Computed values

CsBiN in No. 12
functional: r²SCAN+SOC
formation energy: -0.34 eV per atom

wurtz-stannite Ag2CdSiS4, W_Cd defect, substituted fraction x = 1/4
functional: HSE06
lattice parameter a: 7.552 Å
unit cell dimension b: 7.143 Å
unit-cell parameter c: 6.544 Å
⟨d⟩ from the doped site to its 4 NNs: 2.375 Å
relative variation of the volume per atom: -2.006 %